Simulation summary

MgZnS2 (space group Pmn21), holes by r2SCAN with spin–orbit coupling => thermoelectric power at 600 K and a carrier density of 1e+18 cm⁻³ 703 uV/K, thermoelectric power at 600 K and a carrier density of 1e+19 cm⁻³ 505 uV/K, thermoelectric power at 600 K and a carrier density of 1e+20 cm⁻³ 312 uV/K, thermoelectric power at 600 K and a carrier density of 1e+21 cm⁻³ 143 uV/K
ZrCu2Na2S4 (space group C2/m, monoclinic) by r²SCAN => mean force-constant self-term for Na 26 N/m, mean force-constant self-term for Cu 67 N/m, mean force-constant self-term for Zr 138 N/m, mean force-constant self-term for S 118 N/m
MoVCrO7 (space group P-1, triclinic) by r2SCAN+U => largest phonon frequency in the Brillouin zone 1030 1/cm, highest zone-center longitudinal optical phonon frequency 1025 1/cm, mean vibrational frequency 415 1/cm, Debye temperature from the mean phonon frequency 796 K, largest phonon band gap 151 1/cm, vibrational energy at 0 K 77.2 meV per atom
LiMgPO4 (space group Pnma) by r²SCAN => highest polar longitudinal optical phonon frequency 1191 1/cm